wurtzite GaN / r2SCAN / lattice thermal conductivity along a at 300 K by the Boltzmann equation in r2SCAN: 229.82 W/(m K) / lattice thermal conductivity along b at 300 K by the Boltzmann equation in r2SCAN: 229.82 W/(m K) / lattice thermal conductivity along c at 300 K by the Boltzmann equation in r2SCAN: 232.45 W/(m K) / free path beyond which half of the heat is carried at 300 K by the Boltzmann equation in r2SCAN: 356.2 nm / mean lattice thermal conductivity with one isotope of each element at 300 K by the Boltzmann equation in r2SCAN: 314.80 W/(m K) / share of the heat-carrying phonons' scattering that is by four-phonon collisions at 300 K by the Boltzmann equation in r2SCAN: 5.7 % [lab value: thermal conductivity = 2 W/(cm K) (single crystal, 1e+18 carriers per cm³, in the basal plane, 298 K, n-type, laser flash), thermal conductivity = 2 W/(cm K), or 200 W/(m K) (single crystal, 1e+18 carriers per cm³, along c, 298 K, n-type, laser flash)]
Mn₄H₇ [No. 215] / r²SCAN+rVV10 (remark: without scattering by electrons or spins; metallic, and in good metals electrons carry most of the heat; the lattice part leaves out scattering by electrons, so may be too high) / lattice thermal conductivity along a at 300 K by the Boltzmann equation in r2SCAN: 35.18 W/(m K) / lattice thermal conductivity along b at 300 K by the Boltzmann equation in r2SCAN: 35.18 W/(m K) / lattice thermal conductivity along c at 300 K by the Boltzmann equation in r2SCAN: 35.18 W/(m K) / mean lattice thermal conductivity with one isotope of each element at 300 K by the Boltzmann equation in r2SCAN: 35.18 W/(m K) / lattice thermal conductivity in its best direction at 300 K by the Boltzmann equation in r2SCAN: 35.18 W/(m K)
spinel Ho₂CdS₄ / r²SCAN+rVV10 / lattice thermal conductivity along a at 300 K by the Boltzmann equation in r2SCAN: 5.98 W/(m K) / lattice thermal conductivity along b at 300 K by the Boltzmann equation in r2SCAN: 5.98 W/(m K) / lattice thermal conductivity along c at 300 K by the Boltzmann equation in r2SCAN: 5.98 W/(m K) / free path beyond which half of the heat is carried at 300 K by the Boltzmann equation in r2SCAN: 146.4 nm / mean lattice thermal conductivity with one isotope of each element at 300 K by the Boltzmann equation in r2SCAN: 6.00 W/(m K) / share of the heat-carrying phonons' scattering that is by four-phonon collisions at 300 K by the Boltzmann equation in r2SCAN: 9.7 %
MgCd₂Se₂S [No. 36] / r2SCAN / lattice thermal conductivity along a at 300 K by the Boltzmann equation in r2SCAN: 4.23 W/(m K) / lattice thermal conductivity along b at 300 K by the Boltzmann equation in r2SCAN: 4.65 W/(m K) / lattice thermal conductivity along c at 300 K by the Boltzmann equation in r2SCAN: 4.89 W/(m K) / free path beyond which half of the heat is carried at 300 K by the Boltzmann equation in r2SCAN: 174.4 nm / mean lattice thermal conductivity with one isotope of each element at 300 K by the Boltzmann equation in r2SCAN: 4.68 W/(m K) / share of the heat-carrying phonons' scattering that is by four-phonon collisions at 300 K by the Boltzmann equation in r2SCAN: 17.8 %
Sc(TeO₃)F [No. 52] / r2SCAN / lattice thermal conductivity along a at 300 K by the Boltzmann equation in r2SCAN: 2.51 W/(m K) / lattice thermal conductivity along b at 300 K by the Boltzmann equation in r2SCAN: 1.94 W/(m K) / lattice thermal conductivity along c at 300 K by the Boltzmann equation in r2SCAN: 2.89 W/(m K) / free path beyond which half of the heat is carried at 300 K by the Boltzmann equation in r2SCAN: 7.6 nm / mean lattice thermal conductivity with one isotope of each element at 300 K by the Boltzmann equation in r2SCAN: 2.48 W/(m K) / share of the heat-carrying phonons' scattering that is by four-phonon collisions at 300 K by the Boltzmann equation in r2SCAN: 11.2 %
Gd6TeO12 [R-3] / r2SCAN (remark: without scattering by spins) / lattice thermal conductivity along a at 300 K by the Boltzmann equation in r2SCAN: 4.93 W/(m K) / lattice thermal conductivity along b at 300 K by the Boltzmann equation in r2SCAN: 4.93 W/(m K) / lattice thermal conductivity along c at 300 K by the Boltzmann equation in r2SCAN: 6.17 W/(m K) / mean lattice thermal conductivity with one isotope of each element at 300 K by the Boltzmann equation in r2SCAN: 5.37 W/(m K) / lattice thermal conductivity in its best direction at 300 K by the Boltzmann equation in r2SCAN: 6.17 W/(m K)
Zr₃WN₆ [No. 36] / r2SCAN / lattice thermal conductivity along a at 300 K by the Boltzmann equation in r2SCAN: 7.06 W/(m K) / lattice thermal conductivity along b at 300 K by the Boltzmann equation in r2SCAN: 4.64 W/(m K) / lattice thermal conductivity along c at 300 K by the Boltzmann equation in r2SCAN: 7.72 W/(m K) / free path beyond which half of the heat is carried at 300 K by the Boltzmann equation in r2SCAN: 45.4 nm / mean lattice thermal conductivity with one isotope of each element at 300 K by the Boltzmann equation in r2SCAN: 6.52 W/(m K) / share of the heat-carrying phonons' scattering that is by four-phonon collisions at 300 K by the Boltzmann equation in r2SCAN: 3.1 %
kesterite Cu₂ZnGeS₄ [No. 82] / r²SCAN+rVV10 / lattice thermal conductivity along a at 300 K by the Boltzmann equation in r2SCAN: 9.35 W/(m K) / lattice thermal conductivity along b at 300 K by the Boltzmann equation in r2SCAN: 9.35 W/(m K) / lattice thermal conductivity along c at 300 K by the Boltzmann equation in r2SCAN: 9.21 W/(m K) / free path beyond which half of the heat is carried at 300 K by the Boltzmann equation in r2SCAN: 154.7 nm / mean lattice thermal conductivity with one isotope of each element at 300 K by the Boltzmann equation in r2SCAN: 9.41 W/(m K) / share of the heat-carrying phonons' scattering that is by four-phonon collisions at 300 K by the Boltzmann equation in r2SCAN: 13.8 %
MgS₂O₇ [No. 2] / r2SCAN / lattice thermal conductivity along a at 300 K by the Boltzmann equation in r2SCAN: 2.27 W/(m K) / lattice thermal conductivity along b at 300 K by the Boltzmann equation in r2SCAN: 1.76 W/(m K) / lattice thermal conductivity along c at 300 K by the Boltzmann equation in r2SCAN: 1.53 W/(m K) / free path beyond which half of the heat is carried at 300 K by the Boltzmann equation in r2SCAN: 9.2 nm / mean lattice thermal conductivity with one isotope of each element at 300 K by the Boltzmann equation in r2SCAN: 1.81 W/(m K) / share of the heat-carrying phonons' scattering that is by four-phonon collisions at 300 K by the Boltzmann equation in r2SCAN: 37.4 %
In4Sb3As [I-42m] / r²SCAN+rVV10 (remark: without scattering by electrons) / lattice thermal conductivity along a at 300 K by the Boltzmann equation in r2SCAN: 11.47 W/(m K) / lattice thermal conductivity along b at 300 K by the Boltzmann equation in r2SCAN: 11.47 W/(m K) / lattice thermal conductivity along c at 300 K by the Boltzmann equation in r2SCAN: 10.44 W/(m K) / mean lattice thermal conductivity with one isotope of each element at 300 K by the Boltzmann equation in r2SCAN: 11.15 W/(m K) / lattice thermal conductivity in its best direction at 300 K by the Boltzmann equation in r2SCAN: 11.47 W/(m K)
AgCuHgSiTe₄ [No. 82] / r2SCAN / lattice thermal conductivity along a at 300 K by the Boltzmann equation in r2SCAN: 1.27 W/(m K) / lattice thermal conductivity along b at 300 K by the Boltzmann equation in r2SCAN: 1.27 W/(m K) / lattice thermal conductivity along c at 300 K by the Boltzmann equation in r2SCAN: 1.27 W/(m K) / free path beyond which half of the heat is carried at 300 K by the Boltzmann equation in r2SCAN: 96.0 nm / mean lattice thermal conductivity with one isotope of each element at 300 K by the Boltzmann equation in r2SCAN: 1.29 W/(m K) / share of the heat-carrying phonons' scattering that is by four-phonon collisions at 300 K by the Boltzmann equation in r2SCAN: 22.9 %
K₂AuP [No. 63] / r2SCAN / lattice thermal conductivity along a at 300 K by the Boltzmann equation in r2SCAN: 1.33 W/(m K) / lattice thermal conductivity along b at 300 K by the Boltzmann equation in r2SCAN: 1.08 W/(m K) / lattice thermal conductivity along c at 300 K by the Boltzmann equation in r2SCAN: 1.05 W/(m K) / free path beyond which half of the heat is carried at 300 K by the Boltzmann equation in r2SCAN: 8.3 nm / mean lattice thermal conductivity with one isotope of each element at 300 K by the Boltzmann equation in r2SCAN: 1.15 W/(m K) / share of the heat-carrying phonons' scattering that is by four-phonon collisions at 300 K by the Boltzmann equation in r2SCAN: 14.6 %
BaSrZnP2 [Cmc21] / r²SCAN+rVV10 / lattice thermal conductivity along a at 300 K by the Boltzmann equation in r2SCAN: 2.37 W/(m K) / lattice thermal conductivity along b at 300 K by the Boltzmann equation in r2SCAN: 1.09 W/(m K) / lattice thermal conductivity along c at 300 K by the Boltzmann equation in r2SCAN: 1.47 W/(m K) / free path beyond which half of the heat is carried at 300 K by the Boltzmann equation in r2SCAN: 20.0 nm / mean lattice thermal conductivity with one isotope of each element at 300 K by the Boltzmann equation in r2SCAN: 1.65 W/(m K) / share of the heat-carrying phonons' scattering that is by four-phonon collisions at 300 K by the Boltzmann equation in r2SCAN: 13.2 %
Ga3AlSe4 [P63mc] / r²SCAN+rVV10 / lattice thermal conductivity along a at 300 K by the Boltzmann equation in r2SCAN: 25.54 W/(m K) / lattice thermal conductivity along b at 300 K by the Boltzmann equation in r2SCAN: 25.54 W/(m K) / lattice thermal conductivity along c at 300 K by the Boltzmann equation in r2SCAN: 0.85 W/(m K) / free path beyond which half of the heat is carried at 300 K by the Boltzmann equation in r2SCAN: 111.9 nm / mean lattice thermal conductivity with one isotope of each element at 300 K by the Boltzmann equation in r2SCAN: 18.62 W/(m K) / share of the heat-carrying phonons' scattering that is by four-phonon collisions at 300 K by the Boltzmann equation in r2SCAN: 8.6 %
chalcopyrite LiGaTe₂ [No. 122] / r2SCAN / lattice thermal conductivity along a at 300 K by the Boltzmann equation in r2SCAN: 5.76 W/(m K) / lattice thermal conductivity along b at 300 K by the Boltzmann equation in r2SCAN: 5.76 W/(m K) / lattice thermal conductivity along c at 300 K by the Boltzmann equation in r2SCAN: 8.18 W/(m K) / free path beyond which half of the heat is carried at 300 K by the Boltzmann equation in r2SCAN: 133.8 nm / mean lattice thermal conductivity with one isotope of each element at 300 K by the Boltzmann equation in r2SCAN: 6.78 W/(m K) / share of the heat-carrying phonons' scattering that is by four-phonon collisions at 300 K by the Boltzmann equation in r2SCAN: 19.0 %
Sr₂AgCoN₂ [No. 47] / r2SCAN (remark: without scattering by spins) / lattice thermal conductivity along a at 300 K by the Boltzmann equation in r2SCAN: 20.17 W/(m K) / lattice thermal conductivity along b at 300 K by the Boltzmann equation in r2SCAN: 7.89 W/(m K) / lattice thermal conductivity along c at 300 K by the Boltzmann equation in r2SCAN: 2.97 W/(m K) / mean lattice thermal conductivity with one isotope of each element at 300 K by the Boltzmann equation in r2SCAN: 10.38 W/(m K) / lattice thermal conductivity in its best direction at 300 K by the Boltzmann equation in r2SCAN: 20.17 W/(m K)
SiS [Cmc21] / r²SCAN+rVV10 / lattice thermal conductivity along a at 300 K by the Boltzmann equation in r2SCAN: 21.00 W/(m K) / lattice thermal conductivity along b at 300 K by the Boltzmann equation in r2SCAN: 1.32 W/(m K) / lattice thermal conductivity along c at 300 K by the Boltzmann equation in r2SCAN: 17.12 W/(m K) / free path beyond which half of the heat is carried at 300 K by the Boltzmann equation in r2SCAN: 23.1 nm / mean lattice thermal conductivity with one isotope of each element at 300 K by the Boltzmann equation in r2SCAN: 13.31 W/(m K) / share of the heat-carrying phonons' scattering that is by four-phonon collisions at 300 K by the Boltzmann equation in r2SCAN: 22.6 %
CaSn(BO₃)₂ [No. 148] / r2SCAN / lattice thermal conductivity along a at 300 K by the Boltzmann equation in r2SCAN: 12.86 W/(m K) / lattice thermal conductivity along b at 300 K by the Boltzmann equation in r2SCAN: 12.86 W/(m K) / lattice thermal conductivity along c at 300 K by the Boltzmann equation in r2SCAN: 6.84 W/(m K) / free path beyond which half of the heat is carried at 300 K by the Boltzmann equation in r2SCAN: 48.4 nm / mean lattice thermal conductivity with one isotope of each element at 300 K by the Boltzmann equation in r2SCAN: 11.16 W/(m K) / share of the heat-carrying phonons' scattering that is by four-phonon collisions at 300 K by the Boltzmann equation in r2SCAN: 3.9 %
Mg2CdZnSe4 [I-42m] / r2SCAN / lattice thermal conductivity along a at 300 K by the Boltzmann equation in r2SCAN: 8.12 W/(m K) / lattice thermal conductivity along b at 300 K by the Boltzmann equation in r2SCAN: 8.12 W/(m K) / lattice thermal conductivity along c at 300 K by the Boltzmann equation in r2SCAN: 6.60 W/(m K) / free path beyond which half of the heat is carried at 300 K by the Boltzmann equation in r2SCAN: 119.6 nm / mean lattice thermal conductivity with one isotope of each element at 300 K by the Boltzmann equation in r2SCAN: 7.91 W/(m K) / share of the heat-carrying phonons' scattering that is by four-phonon collisions at 300 K by the Boltzmann equation in r2SCAN: 15.6 %
K3AsSe4 [Pnma] / r2SCAN / lattice thermal conductivity along a at 300 K by the Boltzmann equation in r2SCAN: 0.39 W/(m K) / lattice thermal conductivity along b at 300 K by the Boltzmann equation in r2SCAN: 0.43 W/(m K) / lattice thermal conductivity along c at 300 K by the Boltzmann equation in r2SCAN: 0.30 W/(m K) / free path beyond which half of the heat is carried at 300 K by the Boltzmann equation in r2SCAN: 10.1 nm / mean lattice thermal conductivity with one isotope of each element at 300 K by the Boltzmann equation in r2SCAN: 0.38 W/(m K) / share of the heat-carrying phonons' scattering that is by four-phonon collisions at 300 K by the Boltzmann equation in r2SCAN: 16.4 %
Al₂Te₃ [No. 9] / r²SCAN+rVV10 / lattice thermal conductivity along a at 300 K by the Boltzmann equation in r2SCAN: 3.02 W/(m K) / lattice thermal conductivity along b at 300 K by the Boltzmann equation in r2SCAN: 2.67 W/(m K) / lattice thermal conductivity along c at 300 K by the Boltzmann equation in r2SCAN: 4.11 W/(m K) / free path beyond which half of the heat is carried at 300 K by the Boltzmann equation in r2SCAN: 66.1 nm / mean lattice thermal conductivity with one isotope of each element at 300 K by the Boltzmann equation in r2SCAN: 3.30 W/(m K) / share of the heat-carrying phonons' scattering that is by four-phonon collisions at 300 K by the Boltzmann equation in r2SCAN: 11.5 %
MgZn₂S₃ [No. 36] / r²SCAN+rVV10 / lattice thermal conductivity along a at 300 K by the Boltzmann equation in r2SCAN: 14.56 W/(m K) / lattice thermal conductivity along b at 300 K by the Boltzmann equation in r2SCAN: 15.52 W/(m K) / lattice thermal conductivity along c at 300 K by the Boltzmann equation in r2SCAN: 17.01 W/(m K) / free path beyond which half of the heat is carried at 300 K by the Boltzmann equation in r2SCAN: 261.8 nm / mean lattice thermal conductivity with one isotope of each element at 300 K by the Boltzmann equation in r2SCAN: 16.20 W/(m K) / share of the heat-carrying phonons' scattering that is by four-phonon collisions at 300 K by the Boltzmann equation in r2SCAN: 11.2 %
Ga2Sn2Se5 [Pna21] / r2SCAN / lattice thermal conductivity along a at 300 K by the Boltzmann equation in r2SCAN: 0.97 W/(m K) / lattice thermal conductivity along b at 300 K by the Boltzmann equation in r2SCAN: 1.13 W/(m K) / lattice thermal conductivity along c at 300 K by the Boltzmann equation in r2SCAN: 0.93 W/(m K) / free path beyond which half of the heat is carried at 300 K by the Boltzmann equation in r2SCAN: 38.2 nm / mean lattice thermal conductivity with one isotope of each element at 300 K by the Boltzmann equation in r2SCAN: 1.02 W/(m K) / share of the heat-carrying phonons' scattering that is by four-phonon collisions at 300 K by the Boltzmann equation in r2SCAN: 11.2 %
In₄Se₃ [No. 58] / r²SCAN+rVV10 / lattice thermal conductivity along a at 300 K by the Boltzmann equation in r2SCAN: 0.66 W/(m K) / lattice thermal conductivity along b at 300 K by the Boltzmann equation in r2SCAN: 0.56 W/(m K) / lattice thermal conductivity along c at 300 K by the Boltzmann equation in r2SCAN: 1.20 W/(m K) / free path beyond which half of the heat is carried at 300 K by the Boltzmann equation in r2SCAN: 27.3 nm / mean lattice thermal conductivity with one isotope of each element at 300 K by the Boltzmann equation in r2SCAN: 0.81 W/(m K) / share of the heat-carrying phonons' scattering that is by four-phonon collisions at 300 K by the Boltzmann equation in r2SCAN: 15.9 % [lab value: thermal conductivity = 1 W/(m K) (polycrystal, 298 K, spark plasma sintered, micron-sized grains)]